Calculated properties

Crystal, Space group, Functional, Result
K2SeI6, I4/m, r2SCAN + spin-orbit coupling, SOC-induced valence-band spin splitting 0.00 meV; k-linear spin-splitting coefficient of the valence band 0.00 eV Å; conduction band spin-splitting energy 0.00 meV; spin-splitting coefficient α for conduction electrons 0.00 eV Å
Ca3Mg2Cu2P4, P-3m1, r2SCAN + spin-orbit coupling, SOC-induced valence-band spin splitting 0.00 meV; k-linear spin-splitting coefficient of the valence band 0.00 eV Å; conduction band spin-splitting energy 0.00 meV; spin-splitting coefficient α for conduction electrons 0.00 eV Å
Ta3VSe6, P6322, r2SCAN meta-GGA, V-projected spin moment magnitude from a calculation with spin-orbit coupling 2.03 Bohr magnetons
tetragonal GaInAu2Y, P4/nmm, r2SCAN meta-GGA, imaginary part of the interband dielectric function at 3 eV 14; imaginary part of the interband dielectric function at 5 eV 6.6
tetragonal Ga2Mn6C, P4/mmm, r2SCAN meta-GGA, average Mn Bader charge 0.44 e; average Ga Bader charge -0.50 e; average C Bader charge -1.64 e
rhombohedral ZnPd6, R-3m, r2SCAN meta-GGA, average Pd Bader charge -0.09 e; average Zn Bader charge 0.56 e
monoclinic NpTl3Cl6, P21/c, r2SCAN+rVV10 shifted to the HSE06 gap, long-wavelength refractive index 1.90; high-frequency dielectric constant ε∞ 3.62; refractive index at a wavelength of 589 nm 1.95; long-wavelength birefringence 0.055; optical anisotropy Δn (589 nm) 0.064; Abbe number (νd) 26
AuSb2H4F16, P-1, HSE06 hybrid DFT, largest unsigned sphere-projected magnetic moment among gold sites 0.65 Bohr magnetons